formula  symmetry  functional  remark  mixing energy relative to La2Pt2Pd4B and La2Ni2Pd4B in the I4/mmm structure [meV/atom]
Pd4PtNiLa2B  I4mm, tetragonal  WC  doubtful: it includes the strain energy of another functional's geometry  3.752